Calculated properties

titanium nitride, under uniaxial strain of -2.4% in the [111] direction; WC; near-Fermi-level density of states (DOS, window half-width ≈ 0.2 eV): 0.415 states/eV per atom; average vF: 7.084 10⁵ m/s
NbSF2 in P4/mmm, -4.5% biaxial strain in the (001) plane; MS2; near-Fermi-level density of states (DOS, window half-width ≈ 0.2 eV): 0.385 states/eV per atom; average vF: 5.733 10⁵ m/s; strain energy: 80.47 meV atom⁻¹; average in-plane normal stress (+ tensile, − compressive): -16.43 GPa